r2SCAN + T-matrix and Boltzmann transport predicts that Y on Si's site in 4H-SiC (space group P63mc) (4H polytype, quasi-cubic (k) Si site, charge -1, no free-carrier scattering, averaged over directions) (remark: this method missed its lab check on dopants that give free carriers; the defect's scattering is probably a little low) has a lattice thermal conductivity at 300 K (1e17 defects/cm³) of 423 W/(m K), a lattice thermal conductivity at 300 K (1e18 defects/cm³) of 391 W/(m K), a lattice thermal conductivity at 300 K (1e19 defects/cm³) of 303 W/(m K) and a lattice thermal conductivity at 300 K (1e20 defects/cm³) of 158 W/(m K).